Simulation summary

| Formula | Space group | System | Theory | Remark | Result |
|---|---|---|---|---|---|
| Cu2HgIn2S5(010) surface | Cm | 3.9 Å thick film | HISS | - | calculated electronic band gap 2.27 eV |
| Cs2SrMnBr6 | P-3m1 | neutral native Mn interstitial, 30-atom cell, chemical potentials of the pure elements | PET-OMat-S (machine-learned potential) | - | E_f 2.30 eV |
| Na5PuO6 | C2/m | P-for-O substitution (site 1 of 2), 1 out of 18 | PBEsol | - | substitution energy 5.91 eV |
| IrPTe(010) surface | Pmn21 | 9.8 Å thick film | HSE06 | doubtful: it includes the strain energy of another functional's geometry | surface energy γ 1.40 J m-2 |
| Nb7ReRh8 | I4/mmm | pair arrangement: intermediate | r²SCAN | doubtful | pair interaction energy (negative = attractive) 0.265 eV |
| ScNbB3 | Cmcm | neutral Nb vacancy, simulation box of 50 atoms | r²SCAN | - | mean outward relaxation of the nearest neighbours around the defect 0.057 angstrom; maximum host-atom displacement Δr_max 0.086 angstrom |
| Ag2AuGaF6 | C2/m | - | HISS | - | calculated smallest direct gap 3.889 eV |
| Li2BaMg2Si2(10-10) surface | R-3m | 5.2 Å thick film | PBEsol | - | surface energy γ 0.94 J m-2 |
| Mn6ZnGeN2 | P4/mmm | neutral N vacancy, simulation box of 40 atoms | HSE06 | - | total spin moment per cell 91.01 μB; max. atomic spin moment m_s 3.823 μB |
| Hf3S4Se2 | P31m | two-dimensional structure, 1-layer-thick film | HSE06+D3 | - | calculated electronic band gap 1.76 eV |
| Mo3Si4 | I4/mmm | neutral Mo on the Si site (10-fold site), simulation box of 35 atoms | r²SCAN | - | mean outward relaxation of the nearest neighbours around the defect 0.036 angstrom; maximum host-atom displacement Δr_max 0.065 angstrom |
| CuAlSSe(010) surface | Cc | 7.6 Å thick film | HISS | - | calculated smallest direct gap 3.529 eV |